B–O bond breaking by HF2⁻(aq) in the B(OH)2-OSi(OH)3 cluster model of borosilicate glass (+1 explicit H2O, [etchant] = 1 M, associative route) was studied in r2SCAN-D4/SMD//B3LYP-D4 (remark: this method missed its lab check; with so few waters the separated reactants lie too high, so the etchant seems too reactive), where its Gibbs free energy of the reactant complex relative to the separated reactants at 25 °C equals -7.3 kJ mol⁻¹, its Gibbs energy of activation for TS1 measured from the separated reactants (B-F formation and H transfer, 25 °C) equals 25.8 kJ mol⁻¹, its Gibbs free energy of the intermediate (adduct) relative to the separated reactants at 25 °C equals -8.1 kJ mol⁻¹, its free energy of the second transition state (B–O bond breaking and hydrogen transfer) with respect to the isolated reactants at 25 °C equals 37.0 kJ mol⁻¹ and its product-complex free energy at 25 °C, referenced to the free reactants equals -25.2 kJ mol⁻¹.
Within PBEsol ΔSCF on r2SCAN+rVV10 geometries, a C atom (in C5H7O2; bonded to 3 H and C; one of 2 alike) of reacted acetylacetone (enol) (split into C5H7O2 (on Zn) and H (on O)) on hydroxylated wurtzite ZnO(0001), with 5.6 bridging OH per nm² (coverage 0.92 per nm²) (remark: not checked against measurements; the slab has an unscreened polarization field; other products may be lower) is found to have a core-level C 1s binding-energy shift relative to C bonded to 3 H and C in gaseous Hacac, a mean over 2 such atoms of -2.17 eV.
Within r2SCAN meta-GGA, a Si dangling bond (backed by two N and one O) with added CH3 near the interface of Si4O5N2 on Si(001) (1.9 Å into the amorphous Si4O5N2 from interface 1) (remark: one site in one model; this method missed its lab check) is found to have a C-H bond distance, charge state 0 of 1.093 Å, a ν̃_harm(C-H), charge state 0 of 3072 cm^-1, an anharmonic C-H stretch LVM frequency, charge state 0 of 2958 cm^-1, a harmonic C–deuterium stretch wavenumber, q = 0 of 2256 cm^-1 and an anharmonic C-D stretch wavenumber at charge state 0 of 2194 cm^-1.
Within r2SCAN with semicore states, a Ga atom (bonded to 5 O at 1.80 to 2.10 Å) in amorphous ternary oxide containing indium and gallium in a mole ratio of 1 to 1 (defect-free quenched configuration #5) (remark: such values missed their lab check; a learned potential made the glass) is found to have a C_Q(⁷¹Ga) of -12.5 MHz.
dissociative electron attachment to gas-phase WOCl4(OH2) yielding Cl⁻ and WOCl3(OH2) was studied in CCSD(T)//ωB97X-D3(BJ) (remark: not checked against measurements; some of this molecule's thresholds have a large triples correction), where its thermodynamic threshold (T = 0 K) equals -0.97 eV.
An O atom (bonded to 3 In and 1 Zn; 3.73 Å from the defect) at an O vacancy holding one H (charge +1; as H on metal; the missing O was bonded to 4 In; nearest metals In at 1.9 Å, In at 2.4 Å, In at 2.4 Å, In at 2.8 Å and Zn at 3.5 Å) in amorphous In-Zn oxide (In:Zn = 2:1) was studied in LAK on r2SCAN geometries (remark: such values missed their lab check; a learned potential made the glass), where its ¹⁷O quadrupole coupling constant (C_Q) equals -1.86 MHz.
Within DD-r2SCAN, Y on the Ge site neighboring Al on the Ge site in alpha-quartz germanium oxide in P3_121 (minimum-energy configuration at every charge state) (remark: the pair may not be bound; not checked against measurements) is found to have a defect relaxation volume in charge state -2 at E_F = E_VBM of 18.3 Å^3, a defect relaxation volume in charge state -2 at E_F = E_CBM of 3.1 Å^3, a dE_f/dε_∥ ((001) biaxial strain, tension positive, charge state -2, E_F = E_VBM) of -75 meV/%, a strain sensitivity of the defect formation energy under [100] uniaxial tensile stress, signed minimum over orientations (q = -2, Fermi level at VBM) of -46 meV/% and a formation energy change per unit tensile strain under [100] uniaxial stress, highest value over orientations, q = -2, E_F at the valence band maximum of 8 meV/%.
Within binary-encounter-Bethe (BEB) theory on G0W0 levels//ωB97X-D3(BJ), gaseous ScOF (name: fluorooxoscandium) (remark: not checked against measurements) is found to have a peak value of the total electron ionisation cross-section Q_ion of 7.25 Å² and an electron kinetic energy at the ionisation cross-section peak (E_peak) of 92 eV.
An O atom (bonded to 3 In and 2 Zn; 3.19 Å from the defect) at an O vacancy (charge +2; the missing O was bonded to 2 In and 1 Zn; nearest metals In at 2.1 Å, Zn at 2.2 Å, In at 2.3 Å, Zn at 2.6 Å and Zn at 3.2 Å) in amorphous ternary oxide containing indium and zinc in a mole ratio of 1 to 2 was studied in r2SCAN meta-GGA (remark: such values missed their lab check; a learned potential made the glass), where its ¹⁷O quadrupole coupling constant (C_Q) equals -3.31 MHz and its EFG asymmetry parameter η equals 0.21.
Within HISS, Y on Hf's site next to interstitial H in monoclinic HfO2 in P21/c (net spin 1 μB at charge -1 and 0 μB at charge -2, in a metastable form at charge -1) (remark: one charge is never the lowest (negative U); the pair isn't bound at some charges; such values missed their lab check) is found to have a photoluminescence linewidth at 0 K for recombination of a conduction-band electron with the defect in charge state -1 of 0.60 eV.
the vapor-phase conversion of WH(O)F3 and SiH4 into WH2(O)F2 and SiH3F by exchange of ligands was studied in PBE0-D3(BJ)//ωB97X-D3(BJ) (ωB97X-V for some structures) (remark: not checked against measurements; part of the path wasn't followed, so the barrier may be higher), where its enthalpy of the singlet transition state relative to the separated reactants at 298 K equals 67.3 kJ mol⁻¹.
Within HSE06 hybrid DFT, interstitial F in amorphous In-Zn oxide (In:Zn = 5:1) (at a site where it rests at charge -1 as a fluoride ion, with F bonded to In at 2.16 Å, In at 2.24 Å, In at 2.27 Å, Fermi level at the conduction band minimum, against ½F2) (remark: a learned potential made the glass; not checked against measurements; one site in one model; includes a lasting rearrangement of the glass) is found to have an E^f (q = -1) of -2.74 eV.
aqueous Si-Cl scission on post-halogen-etch Si (Si(SiH3)3-Cl cluster) with F⁻ as the attacking species (plus 4 explicit H2O, etchant conc. 1 M, proceeding associatively) was studied in ωB97M-V/SMD//B3LYP-D4 (remark: this method missed its lab check; no saddle was found, so a constrained structure stands in for it), where its electronic energy of TS2 (Si-Cl bond cleavage) relative to the separated reactants equals -95.3 kJ mol⁻¹.
One H2 molecule in Y2Si2O7 in the amorphous state (at one cell's bottleneck, in a ring of 3 Y, 3 Si and 6 O atoms, centred 1.97 Å from the nearest atom of the undisturbed glass, closest contact H to O 1.90 Å) was studied in transition-state theory on r2SCAN+rVV10 (remark: not checked against measurements; a learned potential made the glass; uncertain by an order of magnitude or more; a real film may be far more permeable), where its log10(P in mol/m/s/Pa) for the given cell, dilute-gas regime, 25 °C equals -30.0, its log10(P in mol/m/s/Pa) for the given cell, dilute-gas regime, 200 °C equals -23.9, its log10(P in mol/m/s/Pa) for the given cell, dilute-gas regime, 400 °C equals -20.8 and its log10(P in mol/m/s/Pa) for the given cell, dilute-gas regime, 900 °C equals -17.6.
Within r2SCAN+rVV10 on rescaled rev-vdW-DF2 geometries, Ir substituting for one Al atom in the outermost atomic layer of Al-terminated Al3Ti(110) (remark: the same calculation in rev-vdW-DF2 missed its lab check on pure metals) is found to have a ΔE_sub (Ir from Ir(s), Al to Al(s)) of -0.11 eV and an impurity segregation energy, E(this site) − E(same site type 5.4 Å deep) of 0.38 eV.
Within r2SCAN+rVV10//rev-vdW-DF2, Cu(CF3C(O)CC(CF3)O) adsorbed on Al/Cu-terminated θ-CuAl2(101) (remark: the same calculation in rev-vdW-DF2 missed its lab check) is found to have a formation energy (reference states: Cu(s), H2O(g), CH4(g), HF(g), H2(g)) of 8.94 eV.
A Zn atom (bonded to 4 O; 3.47 Å from the defect) at an O vacancy holding two H (charge 0; as two H on metals; the missing O was bonded to 3 In and 1 Zn; nearest metals In at 2.0 Å, Zn at 2.3 Å, In at 2.5 Å, In at 2.5 Å and Zn at 2.6 Å) in amorphous multicomponent oxide with In, Ga and Zn cations in a mole ratio of 2:1:3 was studied in HSE06 on r2SCAN geometries (remark: such values missed their lab check; a learned potential made the glass), where its C_Q(⁶⁷Zn) equals 25.8 MHz.
A Ga atom (bonded to 4 O; 3.93 Å from the defect) at an O vacancy (charge +2; the missing O was bonded to 1 Ga and 2 Zn; nearest metals Zn at 1.8 Å, Ga at 1.9 Å, Zn at 2.2 Å, Ga at 3.1 Å and Zn at 3.4 Å) in amorphous ternary oxide containing gallium and zinc in a mole ratio of 1 to 2 was studied in r2SCAN meta-GGA (remark: not checked against measurements; a learned potential made the glass; includes a lasting rearrangement of the glass; without the cell's charged background, about 0.2 eV higher per unit of positive charge; with the core hole its sign may differ), where its Ga 1s binding energy shift in the initial-state approximation, relative to the Ga mean in the pristine film equals -0.32 eV and its initial-state Ga 1s core-level shift (CLS) from the same atom's binding energy in the pristine structure equals -0.09 eV.
Within r2SCAN+rVV10 on rev-vdW-DF2 geometries, an ordered monolayer of the sulfonic acid C6H6O3S (R-SO3H → RSO3* + ½ H2, R = phenyl) on bare NiAl(110) (remark: not checked against measurements; a small difference, which magnifies errors) is found to have a reaction energy ΔE_r per molecule inserted into the monolayer (from 3.46 to 4.33 molecules/nm², negative if downhill) of -1.2 eV.
Fe on Hf's site in HfSiO4 in I41/amd (charge -2, spin 2, about D2d symmetry, nucleus: Si with 4 O at 1.60 to 1.64 Å, 3.6 Å from the atom with the most spin, mean of 4 alike) was studied in HSE06 hybrid DFT, where its N↑ − N↓ in the atom's Voronoi cell equals 0.003 electrons, its N_s↑ − N_s↓ in the atom's PAW sphere equals 0.001 electrons, its PAW-sphere p spin population of the atom equals 0.001 electrons and its integrated d spin density inside the atomic PAW sphere equals 0.001 electrons.
Within r2SCAN meta-GGA, Co on Ga's site in β-Ga2O3 in C2/m (on the Ga site with 6 O neighbours at a mean 2.00 Å, net spin 2 μB at charge 0 and 3 μB at charge -1, in a metastable form at charge 0) (remark: a lower electronic state was found; the host also self-traps holes; such values missed their lab check) is found to have a FWHM at 0 K of the luminescence from hole capture by a centre of charge -1 of 0.51 eV.
The reaction AsH3(g) → AsH2* + H* (dissociative adsorption; AsH2 goes to the Ga atom and H to the As atom) at two bonded surface atoms (bare Ga and bare As) on clean GaAs(110) under +3.0% biaxial strain (1.44 nm² supercell) was studied in ωB97M-V//r2SCAN+rVV10 (remark: not checked against measurements), where its adsorption energy of the reactant before it reacts (negative values mean binding) equals -0.66 eV and its E_rxn (product vs. separated reactants) equals -0.83 eV.
Within RPBE, Ru at the coincidence interface of Ir(111) with N-terminated WC-type TaN(0001) (one solute atom per 1.02 nm², matched at 16:13 surface cells, rotated by 13.9°, TaN strained by 2.7% and 2.7%) (remark: the same calculation in r2SCAN missed its lab check; an idealized interface, with no sites tried inside the TaN; the fracture surfaces are metastable) is found to have a Rice-Wang strengthening energy per solute atom (positive = strengthening, negative = embrittling), solute remaining on the Ir surface of -0.01 eV.
Within rev-vdW-DF2//r2SCAN+rVV10, the removal of one surface atom as Ti(g) on rearranged form of bare C54-TiSi2(001), after adsorbing 15.3 S per nm² (1.57 nm² cell) (remark: not checked against measurements; a rebuilt layer, which a real surface needn't reach; an upper bound) is found to have a ΔE_rem (minimum over sites found, any ligands supplied by the surface) of 7.85 eV.
Within r2SCAN meta-GGA, an O atom (bonded to 2 In and 2 Ga; 3.66 Å from the defect) at an O vacancy (charge +2; the missing O was bonded to 1 In, 1 Ga and 1 Zn; nearest metals In at 2.1 Å, Ga at 2.4 Å, Zn at 2.7 Å, Ga at 3.6 Å and Ga at 3.7 Å) in amorphous InGaZnO4 (cooled at 3 K/ps) (remark: such values missed their lab check; a learned potential made the glass; includes a lasting rearrangement of the glass) is found to have a ¹⁷O quadrupole coupling constant (C_Q) of 3.95 MHz and an EFG asymmetry parameter η of 0.47.
Within r2SCAN meta-GGA, an In atom (bonded to 5 O; 2.82 Å from the defect) at interstitial H (charge -1; as a hydroxyl; nearest metals Ga at 2.4 Å, Ga at 2.7 Å, Ga at 2.7 Å, Zn at 2.7 Å and Zn at 2.7 Å) in amorphous In-Ga-Zn oxide (In:Ga:Zn = 1:3:2) (remark: not checked against measurements; a learned potential made the glass; metals trap two of the electrons, and in HSE06 such forms are almost never as stable as charge +1; includes a lasting rearrangement of the glass; without the cell's charged background, about 0.2 eV higher per unit of positive charge; with the core hole its sign may differ) is found to have an In 1s binding energy shift in the initial-state approximation, relative to the In mean in the pristine film of 0.26 eV and an initial-state In 1s core-level shift (CLS) from the same atom's binding energy in the pristine structure of 0.15 eV.
a short-circuited TiB2(0001)/Ga0.67Sc0.33N(0001)/TiB2(0001) capacitor with a wurtzite film and Ti-terminated electrodes (8 cation planes, zigzag-chain ordered alloy of the minority cation, AlB2-type TiB2 clamped to the film's in-plane lattice parameter, single-domain film) was studied in PBEsol on r2SCAN+rVV10 geometries (remark: the same calculation in HSE06 missed its lab check; the electrode is strained by up to 5.3%; an interface reacted; rough, as the potential in the film isn't linear), where its n-type Schottky barrier with polarisation pointing away from the interface equals 0.66 eV, its electron Schottky barrier height with polarization pointing toward the interface equals 1.00 eV, its hole Schottky barrier height with polarization pointing away from the interface equals 2.33 eV and its hole barrier Φ_h at the interface with positive bound polarization charge equals 1.99 eV.
Within r2SCAN+rVV10, the band of the symmetric N-H stretch of hydrogen-bonded NH2 bonded to Si (6 modes per cell) at the reacting site before the step N-H* + HfCl4 → N-HfCl3* + HCl on β-Si3N4(10-10) with 4.5 NH2 and 4.5 NH per nm² (1.3 nm² cell) (remark: not checked against measurements) is found to have a per-cell infrared absorption intensity for light polarized normal to the surface of 15 km/mol.
A C atom (in C3H9Si; bonded to 3 H and Si; one of 3 alike) of the adsorbed product of the step SiHMe3 → SiMe3* + H* on bare Pt(111) (coverage 0.94 per nm²) was studied in PBEsol ΔSCF on r2SCAN+rVV10 geometries (remark: its lab check passed, but had no case like this; the program warned about the relaxation's electronic state; the product may have lower forms), where its C 1s core-level binding energy (CLBE, Fermi-level reference, aligned to one measured peak) equals 282.89 eV.
The reaction O-H* + Ti(NMe2)4 → O-Ti(NMe2)3* + HNMe2 (first ligand exchange) on hydroxylated m-ZrO2(001) (7.5 bridging OH nm⁻²) (cell area 1.07 nm²) was studied in r2SCAN+rVV10 (remark: not checked against measurements), where its reaction energy after byproduct desorption, relative to the separated reactants equals -1.33 eV, its ΔE_rxn (separated reactants → separated products, best site found) equals -2.18 eV, its reaction energy from isolated reactants to adsorbed products (before desorption) equals -1.79 eV and its desorption energy of the gas-phase product equals 0.46 eV.
a single In adatom at a close-packed step of fcc Co(100) was studied in r2SCAN+rVV10, where its adsorption energy difference between the foot of the step and the terrace (step minus terrace, negative if the step is favored) equals -0.613 eV.
Within r2SCAN meta-GGA, As substituting for Si at the Σ3 (112)[1-10] symmetric tilt grain boundary in diamond-cubic Si (substituting on the most open Si site, charge +1, one solute atom per 1.45 nm²) (remark: not checked against measurements; no finite-size charge correction) is found to have an E_seg relative to a substitutional site in bulk Si (negative if bound) of 0.08 eV.